When the reaction AlH3(N(CH3)3)* → AlH3* + N(CH3)3* on Al/Ir-terminated IrAl(110) precovered with 6.8 Cl per nm² (1.02 nm² cell) is calculated with RPBE//rev-vdW-DF2, the energy of the transition state less that on the clean surface, both relative to the gas is 0.54 eV.
We ran B2GP-PLYP-D3(BJ)//ωB97X-D3(BJ) on the gas-phase dissociative electron attachment e⁻ + LaCl2(NEt2) → LaCl2⁻ + NEt2 (remark: not checked against measurements) and found that its thermochemical threshold energy at 0 K is 2.50 eV.
When an ordered monolayer of the amine C12H27N (R-NH2 → RNH2*, R = dodecyl) on bare wurtzite ZnO(10-10) is calculated with r2SCAN+rVV10 on rev-vdW-DF2 geometries (remark: this kind of calculation missed its lab check), the packing density with the lowest energy per molecule (out of 2.98, 3.98 and 4.47) is 2.98 molecules/nm².
When the Ca–Hf complex (CaY–HfY) in cubic Y2O3 (Ia-3) (charge -1, spin 1/2, on the Y site with 6 O at a mean 2.28 Å and the Y site with 6 O at a mean 2.28 Å, about C1 symmetry, nucleus: Y with 6 O at 2.24 to 2.38 Å, 3.8 Å from the atom with the most spin) is calculated with hybrid DFT (HSE06) (remark: hardly checked against measurements for such a metal; the orbital term is left out, and may be large; the isotropic part lacks core polarization), the principal ⁸⁹Y hyperfine value (smallest in size) is -25.2 MHz, the principal ⁸⁹Y hyperfine value (middle in size) is -26.5 MHz and the principal ⁸⁹Y hyperfine value (largest in size) is -35.2 MHz.
When the F–Mg complex (FO–MgAl) in theta-Al2O3 (charge +1, spin 1/2, on the O site with 3 Al at a mean 1.83 Å and the Al site with 6 O at a mean 1.93 Å, about C1 symmetry, nucleus: O with 2 Al at 1.73 Å and 1 Mg at 1.93 Å, 2.82 Å from the atom with the most spin) is calculated with r2SCAN on HSE06 geometries (remark: HSE06, which gave the structure, may spread the hole too far), the quadrupole coupling eQVzz/h of ¹⁷O is 2.61 MHz and the net spin on the atom (in its Voronoi cell) is 0.047 electrons.
When Co on the Ti site (CoTi) in rutile TiO2 (P42/mnm) (charge +2, spin 3/2, about Cs symmetry, nucleus: O with 3 Ti at 1.87 to 2.14 Å, 2.72 Å from the atom with the most spin) is calculated with PBEsol on HSE06 geometries (remark: a lower, rearranged state exists), the isotropic ¹⁷O hyperfine coupling a is -1.84 MHz, the axial ¹⁷O hyperfine coupling b (A∥ = a + 2b) is 1.50 MHz, the quadrupole coupling eQVzz/h of ¹⁷O is -1.44 MHz and the net spin on the atom (in its Voronoi cell) is 0.052 electrons.
When an O atom (neighbours Zn at 1.97 Å (which has 4 O), In at 2.11 Å (5 O), In at 2.18 Å (6 O), In at 2.61 Å (4 O); 2.88 Å from the defect) at an O vacancy with one H 2.0 Å away (charge -1; as H on metal; the missing O was bonded to 1 In and 3 Zn; the metals nearest to the vacant site are In at 1.6 Å, Zn at 1.9 Å, Zn at 2.1 Å, Zn at 2.6 Å and Zn at 3.3 Å) in In-Zn-O in the amorphous phase (In:Zn at. ratio 1:1) is calculated with HSE06 ΔSCF on r2SCAN geometries (remark: not checked against measurements; a learned potential made the glass; it may ionize in a larger cell; metals trap two of the electrons, and in HSE06 such forms are almost never as stable as charge +1; without the cell's charged background, about 0.2 eV higher per unit of positive charge), the core-level O 1s binding-energy shift (relative to its element's mean in the defect-free film) is -0.24 eV.
When interstitial O atom in the vicinity of the a-Al2O3/a-InGaZn4O7 interface (4.4 Å into the amorphous Al2O3 from interface 1, bonded to 3 Al at charge +2, bonded to 4 Al at charge -2, Fermi level at the VBM of amorphous InGaZn4O7, against O2 molecules) is calculated with hybrid DFT (HSE06) (remark: one site in one model; the defect moves or rebonds away from this site; not checked against measurements), the formation energy (charge 0) is 0.87 eV.
When Mo(CO)2* → Mo(CO)* + CO* on Mo(110) precovered with 11.6 C atoms/nm² (surface cell area 1.12 nm²) is calculated with RPBE//rev-vdW-DF2 (remark: the surface itself rearranges; the layer rearranges into a lower form than its reference; the layer has a lower arrangement that the search missed; counts from the reactant's rearranged layer; the search may have missed a lower arrangement of the layer; may include a further rebuilding of the surface), the activation barrier from the adsorbed reactant is 1.30 eV and the reverse activation barrier from the separately adsorbed products is 1.01 eV.
We ran DFT (r2SCAN) on an O atom (bonded to 1 In and 3 Ga; 2.42 Å from the defect) at interstitial H (charge -1; as a hydroxyl; nearest metals Ga at 2.3 Å, Zn at 2.6 Å, Ga at 2.6 Å, In at 2.8 Å and Zn at 2.9 Å) in In-Ga-Zn oxide (amorphous, 1:4:1 metal atomic ratio) (remark: not checked against measurements; a learned potential made the glass; metals trap two of the electrons, and in HSE06 such forms are almost never as stable as charge +1; includes a lasting rearrangement of the glass; without the cell's charged background, about 0.2 eV higher per unit of positive charge; with the core hole its sign may differ) and found that its initial-state O 1s binding-energy shift (relative to its element's mean in the defect-free film) is 0.29 eV and its initial-state O 1s binding-energy shift (relative to the same atom without the defect) is -0.39 eV.
We ran r2SCAN on HSE06 geometries on Mg on Zr's site next to N on O's site in monoclinic ZrO2 (P21/c) (charge +2, spin 1/2, on the O site with 3 Zr at a mean 2.09 Å, about C1 symmetry, nucleus: Zr with 7 O at 2.05 to 2.29 Å, 3.09 Å from the atom with the most spin) and found that its quadrupole coupling eQVzz/h of ⁹¹Zr is 16.2 MHz and its net spin on the atom (in its Voronoi cell) is 0.013 electrons.
We ran transition-state theory on r2SCAN+rVV10 with PBEsol's prefactor on an isolated Mg adatom on Rh(110) (remark: this method missed its lab check on barriers; the slab's magnetism may be an artefact) and found that its rate per path of hopping in the second easiest direction (25 °C) is 2.6e-07 s⁻¹, its rate per path of hopping in the second easiest direction (100 °C) is 0.0019 s⁻¹, its rate per path of hopping in the second easiest direction (250 °C) is 49 s⁻¹ and its rate per path of hopping in the second easiest direction (400 °C) is 14000 s⁻¹.
We ran DFT (r2SCAN) on a Zn atom (bonded to 4 O; 3.38 Å from the defect) at an O vacancy with two H 3.4 and 5.8 Å away (charge +2; as one H on metal and a hydroxyl; the missing O was bonded to 2 Ga and 1 Zn; the metals nearest to the vacant site are Ga at 1.7 Å, Ga at 2.0 Å, Zn at 2.2 Å, Ga at 3.3 Å and Zn at 3.4 Å) in Ga-Zn-O in the amorphous phase (Ga:Zn at. ratio 2:1) (remark: not checked against measurements; a learned potential made the glass; includes a lasting rearrangement of the glass; without the cell's charged background, about 0.2 eV higher per unit of positive charge; with the core hole its sign may differ) and found that its initial-state Zn 1s binding-energy shift (relative to its element's mean in the defect-free film) is -0.26 eV and its initial-state Zn 1s binding-energy shift (relative to the same atom without the defect) is -0.02 eV.
We ran DFT (r2SCAN) on Ti at the Σ11 (332)[1-10] symmetric tilt grain boundary in fcc Al (substituting for Al 3.0 Å from the boundary plane, one solute atom per 1.12 nm²) (remark: this method missed its lab check; may depend on the cell's size) and found that its segregation energy from a substitutional site in bulk Al (negative if bound) is 0.15 eV.
We ran DFT (r2SCAN) on an In atom (with a share of the trapped electrons; neighbours O at 2.07, 2.16, 2.33 and 2.63 Å; nearest metal In at 2.94 Å; 2.13 Å from the defect) at interstitial H (charge -1; as a hydroxyl; nearest metals In at 2.1 Å, In at 2.4 Å, In at 2.4 Å, In at 2.7 Å and In at 2.8 Å) in In-Ga-O in the amorphous phase (In:Ga at. ratio 2:1) (remark: such values missed their lab check, which had only other elements; a learned potential made the glass; the structure isn't a minimum in HSE06; it may ionize in a larger cell; metals trap two of the electrons, and in HSE06 such forms are almost never as stable as charge +1; the sign means little, as η is near 1) and found that its quadrupole coupling C_Q of ¹¹⁵In is 309 MHz and its field-gradient asymmetry η is 0.85.
When Ar migration by the interstitial mechanism in TiSi2 (Fddd) (at rest Ar takes a site of Si and pushes that atom out, with a the shortest axis and c the longest, at the highest saddle for diffusion within the (010) plane, Ar next to 4 Ti and 6 Si, host Si displaced off the lattice sites) is calculated with DFT (r2SCAN), the shortest Ar-Ti distance is 2.46 Å, the shortest Ar-Si distance is 2.63 Å and the distance of Ar from the nearest ideal Si site (a vacated one) is 0.64 Å.
We ran r2SCAN+rVV10 + transition-state theory with a kT/h prefactor on a regular Si-O bond near the interface of nitrided SiO2 on Si(001) (0.9 Å into the amorphous SiO2 from interface 1, total charge 0, reaction: among the atoms of Si-O + HF, a step that breaks F-H and forms Si-F and O-H) (remark: one path at one site in one model; a more direct path may be much lower; not checked against measurements) and found that its log10 of the zero-point-corrected forward rate per second (at 125 °C) is -7.7, its log10 of the zero-point-corrected forward rate per second (at 400 °C) is 1.0, its log10 of the zero-point-corrected reverse rate per second (at 125 °C) is 5.1 and its log10 of the zero-point-corrected reverse rate per second (at 400 °C) is 8.5.
We ran DD-PBE0 on O interstitial in an amorphous In-Ga mixed oxide (In:Ga = 3:1 by moles of metal) (at a site where it rests at charge 0 as a peroxide ion, with O bonded to In at 2.16 Å, In at 2.25 Å, In at 2.45 Å, and O bonded to Ga at 2.01 Å, In at 2.10 Å, Fermi level at the conduction band minimum, against ½O2) (remark: a learned potential made the glass; not checked against measurements, and a related check on crystals missed; one site in one model) and found that its formation energy (charge -2) is -1.10 eV.
When an H atom (of a hydroxyl; nearest O at 0.990 and 1.84 Å; its O has Zn at 2.02 Å (which has 4 O), Zn at 2.06 Å (4 O), In at 2.20 Å (5 O)) at interstitial H (charge +1; as a hydroxyl; nearest metals Zn at 2.4 Å, Zn at 2.4 Å, Zn at 2.6 Å, Zn at 2.6 Å and In at 2.6 Å) in In-Zn-O in the amorphous phase (In:Zn at. ratio 1:3) is calculated with DFT (r2SCAN) (remark: such values missed their lab check, which had only other elements; a learned potential made the glass), the quadrupole coupling C_Q of ²H is 0.220 MHz and the field-gradient asymmetry η is 0.05.
When the gas-phase ligand exchange RhHCl2 + AlH3 → RhH2Cl + AlH2Cl is calculated with ωB97X-D3(BJ), the Rh-H distance (new bond in the first product) is 1.50 Å, the Rh-H Mayer bond order (new bond in the first product) is 0.96, the Hirshfeld charge on the Rh in the first product is 0.34 e, the Al-Cl distance (new bond in the second product) is 2.10 Å, the Al-Cl Mayer bond order (new bond in the second product) is 1.18 and the Hirshfeld charge on the Al in the second product is 0.52 e.
We ran RPBE//rev-vdW-DF2 on HCl* → Cl* + H* on Si-terminated IrSi(011) (b < a < c setting) with 12.7 F/nm² preadsorbed (surface cell area 1.57 nm²) (remark: the layer has a lower arrangement that the search missed; the surface itself rearranges; counts from the reactant's rearranged layer; the search may have missed a lower arrangement of the layer; may include a further rebuilding of the surface; the layer is metastable; only an estimate, as no saddle converged) and found that its energy of the transition state less that on the clean surface, both relative to the gas is 0.46 eV.
We ran DD-PBE0 on HSE06 geometries on the Si–F complex (Si_{C}–F_{i}) in 4H-SiC (4H polytype, charge 0, spin 1/2, on the hexagonal site of C, about Cs symmetry, nucleus: Si with 4 C at 1.88 to 1.89 Å, 4.84 Å from the atom with the most spin) (remark: this charge is never the stable one; the isotropic part lacks core polarization) and found that its isotropic ²⁹Si hyperfine coupling a is -14.5 MHz and its axial ²⁹Si hyperfine coupling b (A∥ = a + 2b) is -2.92 MHz.
We ran hybrid DFT (HSE06) on the Au–Sn complex (AuSi–SnSi) in diamond cubic Si (Fd-3m) (spin state with total moment 1 μB for defect charge 0 and 0 μB for defect charge -1) (remark: such energies were too low in their lab check) and found that its vertical emission energy if radiative (electron capture at charge 0) is 0.24 eV, its vertical photoionization energy (electron release from charge -1) is 0.52 eV, its vertical emission energy if radiative (hole capture at charge -1) is 0.62 eV and its vertical photoionization energy (hole release from charge 0) is 0.89 eV.
When the etch step *RuBr + *Br → RuBr2(g) (the Ru is an adatom, and takes Br from the terrace) on RuAl(110) surface carrying 1.0 Br atoms per nm² on its terrace (1.00 nm² surface cell) is calculated with r2SCAN+rVV10 (remark: r2SCAN+rVV10's magnetism here may be an artefact), the zero-point correction to the activation barrier is 0.00 eV.
We ran optB88-vdW//rev-vdW-DF2 on Hf(NH3)I3(ads) → Hf(NH2)I3(ads) + H(ads) on HfN(100) with mixed Hf/N termination (remark: this method puts whole depositions too far uphill) and found that its reaction energy (each species adsorbed separately) is -1.84 eV.
We ran TASK on r2SCAN geometries on bulk GaAs (F-43m) in which Ca substitutes for 6.25% of the Ga (N_Ca = 1.4×10²¹ cm⁻³) (periodic dopants in the neutral charge state, lattice vectors of the r2SCAN-relaxed undoped host, spin-orbit effects omitted) (remark: not checked against measurements) and found that its dopant scattering potential for holes (rms matrix element times cell volume, between states 0.78 Å⁻¹ apart and 0.29 eV from the band edge) is 82 eV Å³.
When an O atom (bonded to 4 Hf at 2.11 to 2.83 Å; 4.6 Å from the defect's centre; 5.9 Å into the amorphous HfO2 from the interface) at an O vacancy (charge +2; 5.1 Å into the amorphous HfO2 from the interface) in a stack of a-HfO2 on a-Al2O3 is calculated with PBEsol ΔSCF on HSE06 geometries (remark: atoms' shifts narrowly missed their lab check; one small model of the interface; includes a wider rearrangement of the stack), the core-level O 1s binding-energy shift (relative to the same atom without the defect) is 0.32 eV, the initial-state part of the O 1s shift (relative to the same atom without the defect) is 0.44 eV and the final-state (screening) part of the O 1s shift (relative to the same atom without the defect) is -0.12 eV.
We ran rev-vdW-DF2 on the band of the bend of OH bonded to Ga and In (the lower in wavenumber of 2 such; one mode per cell) at the reacting site after the step O-H* + O-Si(SiCl3)Cl2* → (O)2Si(SiCl3)Cl* + HCl (earlier: Si2Cl6 binds at O-H and loses Cl as HCl; SiCl3 = trichlorosilyl) on a-InGaZnO4 terminated by OH at an areal density of 6.9 nm⁻² (cell area 1.2 nm²) (remark: not checked against measurements; one small patch, and a learned potential made the glass; the product may have lower forms; less sure, as it couples to atoms that were held) and found that its infrared intensity (per cell, field normal to the surface) is 11 km/mol.
We ran ωB97X-D3(BJ) on the vapor-phase oxidative addition Rh(Me-amd)(CO)2 + CH3CH2I ⟶ Rh(Me-amd)(C2H5)I(CO)2 (Me-amd: N,N'-dimethylacetamidinate) and found that its activation entropy at 298 K and 1 bar (from separated reactants, singlet path) is -182.6 J/(mol K) and its zero-point contribution to the activation enthalpy (from separated reactants, singlet path) is -1.2 kJ/mol.
When N on O's site in hexagonal La2O3 (P-3m1) (net spin 1 μB at charge +2 and 0 μB at charge +1) is calculated with hybrid DFT (HSE06) (remark: one charge is never the lowest (negative U); such values missed their lab check), the emission width at 0 K (electron capture at charge +2) is 0.48 eV.
When a Tc dopant on a Ga site in alpha-gallium(III) nitride (charge +2, spin 1, about C3v symmetry, nucleus: Ga with 4 N at 1.94 to 1.96 Å, 5.53 Å from the atom with the most spin, mean of 3 alike) is calculated with PBEsol on HSE06 geometries (remark: the isotropic part lacks core polarization), the isotropic ⁶⁹Ga hyperfine coupling a is 1.58 MHz and the axial ⁶⁹Ga hyperfine coupling b (A∥ = a + 2b) is 0.17 MHz.
When Cu on Ge's site in cristobalite-like GeSe2 (I-42d) is calculated with hybrid DFT (HSE06) (remark: less sure for a partly filled d or f shell; a charge may not be stable; the host's gap may be too narrow; this method missed its lab check), the transition level above valence band (+3/+1) is 0.28 eV, the transition level below conduction band (+3/+1) is 2.16 eV, the transition level above valence band (-2/-3) is 2.30 eV and the transition level below conduction band (-2/-3) is 0.14 eV.